crystal; space group; case; theory; remark; spin density integrated over the atom's Voronoi cell [electrons]
4H-silicon carbide; -; titanium–phosphorus complex (Ti_Si–P_Si), 4H polytype, charge 0, spin 1/2, on the quasi-cubic site of Si and the quasi-cubic site of Si, about C1 symmetry, nucleus: Si with 4 C at 1.84 to 1.90 Å, 3.19 Å from the atom with the most spin; PBEsol on HSE06 geometries; -; 0.013
beta-silicon nitride; P63/m; substitutional scandium on the silicon site (Sc_Si), charge 0, spin 1/2, about Cs symmetry, nucleus: Si with 4 N at 1.66 to 1.77 Å, 3.61 Å from the atom with the most spin, mean of 2 alike; DD-PBE0 on HSE06 geometries; -; 0.000
diamond cubic Si; Fd-3m; S on Si's site next to Zn on Si's site, charge +1, spin 1/2, about Cs symmetry, nucleus: Si with 4 Si at 2.35 to 2.36 Å, 3.81 Å from the atom with the most spin, mean of 2 alike, the higher in isotropic coupling's size of 2 such; PBEsol on HSE06 geometries; probably depends on the cell's size; 0.016
germanium-I; -; silicon–nitrogen complex (Si_Ge–N_Ge), at the measured lattice, charge 0, spin 1/2, about Cs symmetry, nucleus: Ge with 4 Ge at 2.45 Å, 6.16 Å from the atom with the most spin; r²SCAN on HSE06 geometries; -; 0.021
alpha-quartz SiO2; P3221; C on Si's site next to Hf on Si's site, charge +1, spin 1/2, about C1 symmetry, nucleus: Si with 4 O at 1.60 to 1.62 Å, 3.38 Å from the atom with the most spin; r²SCAN on HSE06 geometries; -; 0.000
m-zirconia; -; fluorine–niobium complex (F_i–Nb_Zr), charge -1, spin 1/2, about C1 symmetry, nucleus: F with 3 Zr at 2.19 to 2.40 Å and 4 O at 2.29 to 2.45 Å, part of the defect, 3.31 Å from the atom with the most spin; PBEsol on HSE06 geometries; -; 0.005
wurtzite aluminum nitride; -; yttrium–hafnium complex (Y_Al–Hf_Al), charge -1, spin 1, about Cs symmetry, nucleus: Y with 5 N at 2.18 to 2.97 Å, part of the defect, 2.92 Å from the atom with the most spin; PBEsol on HSE06 geometries; -; 0.353
zircon-type hafnium silicate; -; substitutional antimony on the hafnium site (Sb_Hf), charge 0, spin 1/2, about D2d symmetry, nucleus: Hf with 8 O at 2.11 to 2.27 Å, 3.63 Å from the atom with the most spin, mean of 4 alike; PBEsol on HSE06 geometries; this charge is never the stable one; -0.001
monoclinic HfO2; P21/c; Hg on Hf's site, charge -1, spin 1/2, about C1 symmetry, nucleus: Hf with 7 O at 2.05 to 2.26 Å, 2.08 Å from the atom with the most spin; DD-PBE0 on HSE06 geometries; -; -0.004
cubic gallium arsenide; -; substitutional chromium on the gallium site (Cr_Ga), charge -1, spin 2, about Cs symmetry, nucleus: Cr with 4 As at 2.48 to 2.51 Å, part of the defect and with the most spin; PBEsol on HSE06 geometries; -; 3.704
c-indium oxide; -; substitutional cadmium on the indium site (Cd_In), charge 0, spin 1/2, on the In site with 6 O at a mean 2.19 Å, about C2 symmetry, nucleus: In with 6 O at 2.13 to 2.24 Å, 2.24 Å from the atom with the most spin, mean of 2 alike; r²SCAN on HSE06 geometries; -; -0.004
cubic diamond (carbon); -; molybdenum substitutional (Mo_C), charge -1, spin 1/2, about D2d symmetry, nucleus: C with 4 C at 1.52 to 1.55 Å, 3.93 Å from the atom with the most spin, mean of 4 alike; r²SCAN on HSE06 geometries; -; 0.005